{"compound": "Gd3GaO6", "space_group": "Cmc21", "method": "HSE06", "calculated direct band gap [eV]": 5.43}